First-principles data

Formula & Symmetry & Functional & Remark & Enthalpy of mixing ΔH$_{mix}$ from the C2/m end members Sn$_{2}$PtS$_{6}$ and Sn$_{2}$PtSe$_{6}$ [meV atom⁻¹] \\
\hline
Sn2PtSe5S & Cm & HSE06+D3 & - & 13.55 \\
monoclinic PtSn$_{2}$Se$_{2}$S$_{4}$ & Cm, no. 8 & LAK & doubtful: it includes the strain energy of another functional's geometry & 18.83 \\